Calculated properties

crystal & symmetry & system & theory & remark & result \\
\hline
Sc$_{6}$IrSb$_{2}$ & P$\bar{6}$2m & - & PET-OMAD-S (machine-learned potential) & - & ΔH$_{f}$ -0.8 eV atom⁻¹ \\
LiLa$_{2}$FeO$_{6}$ & R$\bar{3}$ & iridium substitutional on iron (Ir$_{\mathrm{Fe}}$), on 1 of 4 sublattice sites & PBEsol+SOC & not the ground state; doubtful: the moment doesn't fit the electron count, so bands are partly filled on this k-mesh & total spin moment per cell 8.067 μ_B; maximum atom-resolved spin moment 2.244 μ_B; largest magnitude of the atomic orbital moment μ$_{L}$ 0.178 μ_B \\